* Ag3PdF6 (space group Fmmm): r2SCAN electron effective mass 1.20 electron masses
* K4Bi2O5 (space group P-1): r2SCAN electron effective mass 1.80 electron masses
* CsLiS (space group P4/nmm): r2SCAN+rVV10 electron effective mass 0.72 electron masses
* Gd4Te3Se4 (space group C2/m): r2SCAN+rVV10 electron effective mass 0.78 electron masses
* C2H5IN6PbS (space group P21/c): r2SCAN+rVV10 electron effective mass 2.70 electron masses
* ordered Mg0.75Hg0.25Se (space group P-43m): r2SCAN+rVV10 electron effective mass 0.18 electron masses
* Cs3MgZn2F9 (space group P-3m1): r2SCAN electron effective mass 0.50 electron masses
* Sr2TeAt2 (space group P-3m1): r2SCAN+rVV10 electron effective mass 0.51 electron masses